amorphous In-Ga-Zn-O (In:Ga:Zn = 1:2:1), O atom (bonded to 3 Ga; 3.81 Å from the defect) at interstitial H (charge +1; as a hydroxyl; nearest metals Ga at 2.4 Å, Ga at 2.4 Å, Zn at 2.6 Å, Zn at 2.7 Å and In at 2.8 Å) by HSE06 on r2SCAN geometries (remark: such values missed their lab check; a learned potential made the glass) -> ¹⁷O quadrupole coupling constant (C_Q) 6.26 MHz
gas-phase addition Mo((CH3)3CN)2(N(CH3)2)2 + HCl → Mo((CH3)3CNH)((CH3)3CN)(N(CH3)2)2Cl by ωB97M-V//ωB97X-D3(BJ) (remark: not checked against measurements) -> enthalpy change of the reaction at 298 K -81.6 kJ/mol, free enthalpy of reaction Δ_rG at 100 °C and 1 bar -15.6 kJ/mol, free enthalpy of reaction Δ_rG at 200 °C and 1 bar 1.3 kJ/mol, free enthalpy of reaction Δ_rG at 300 °C and 1 bar 18.0 kJ/mol, free enthalpy of reaction Δ_rG at 400 °C and 1 bar 34.5 kJ/mol
initially bare amorphous HfO2 surface with O replaced by 2 Br (2.5 per nm²), recoil ejection of HfBr from the surface, HfBr (bridging ligands included) given a 20.29 eV kick normal to and out of the surface, 3 Hf-O, 3 Hf-Br and 1 Br-Hf bonds to the surface, Hf lying 1.62 Å below the top atom, 1.19 nm² lateral cell, 0 K, one MD run, desorbing fragment = kicked atoms with retained ligands, minus any that broke loose by r2SCAN molecular dynamics (remark: a learned potential made the glass) -> upward displacement of the departing fragment at t = 14.57 fs 0.55 angstrom, upward displacement of the departing fragment at t = 29.11 fs 1.06 angstrom, upward displacement of the departing fragment at t = 44.16 fs 1.53 angstrom, upward displacement of the departing fragment at t = 62.25 fs 2.04 angstrom, upward displacement of the departing fragment at t = 80.79 fs 2.51 angstrom, upward displacement of the departing fragment at t = 104.98 fs 3.04 angstrom
SiO2 layer on the (111) surface of silicon, O vacancy (charge 0; 1.0 Å into the amorphous SiO2 from the interface; nearest its centre are Si at 1.2 Å, Si at 1.4 Å and O at 2.2 Å) in a stack by PBEsol on HSE06 geometries (remark: atoms' shifts narrowly missed their lab check; one small model of the interface) -> defect-induced initial-state Si 2p CLS of a single atom at 3.4 Å from the centre of the defect 0.11 eV, defect-induced initial-state O 1s CLS of a single atom at 3.5 Å from the centre of the defect 0.03 eV, defect-induced initial-state Si 2p CLS of a single atom at 3.5 Å from the centre of the defect 0.10 eV, defect-induced initial-state O 1s CLS of a single atom at 3.7 Å from the centre of the defect 0.00 eV, defect-induced initial-state O 1s CLS of a single atom at 3.8 Å from the centre of the defect -0.05 eV, defect-induced ΔE_B(O 1s) (initial state, averaged over 2 atoms 3.9 Å from the defect center) -0.03 eV
β-Si3N4(0001) functionalized with NH2 at 6.0/nm² and NH at 6.0/nm², band of the Si-N stretch of NH2 bonded to Si (mixed with the motion of the slab's own bonds; 5 modes per cell) at the reacting site before the step Ru(dmbd)(CO)3 → Ru(dmbd)(CO)2* + CO (dmbd = 2,3-dimethylbutadiene), slab model with a cell area of 1.5 nm² by r2SCAN+rVV10 (remark: not checked against measurements) -> per-cell infrared absorption intensity for light polarized normal to the surface 110 km/mol
wurtzite GaN, Cu_{Ga}, zero charge, 2 unpaired e⁻, directional avg. by PBEsol (partly with r2SCAN force constants) + T-matrix and Boltzmann transport (remark: the same calculation in r2SCAN missed its lab check; leaves out scattering by the defect's spin or reorientation; rough, as it's largely extrapolated to long waves; rough, as its electronic state depends on the k-points; sensitive to a small gap between the defect's levels) -> phonon heat conductivity for 1 × 10²¹ defects per cubic centimeter at room temperature 18.7 W m-1 K-1
rearranged form of hydroxylated hexagonal La2O3(0001), with OH, recoil ejection of OH from the surface, OH launched as a whole along the outward normal, its O having 2 bonds to surface La and lying 0.76 Å below the outermost atom, 1.20 nm² surface cell, T = 0 K by PBEsol on r2SCAN geometries (remark: not checked against measurements) -> single-point removal energy of neutral OH with no geometry optimization 5.80 eV
polar orthorhombic (Pca21) ZrO2 with La on 6.25% of the cation sites and compensating vacancies on 1.56% of the O sites, clamped to the polar phase's (111) plane at +3% biaxial strain, in its own lowest orientation, one quasi-random Zr30La2O63 cell by r2SCAN meta-GGA (remark: not checked against measurements) -> pseudocubic short-axis length 5.167 angstrom, middle pseudocubic lattice parameter 5.225 angstrom, long-axis lattice parameter of the pseudocubic cell 5.317 angstrom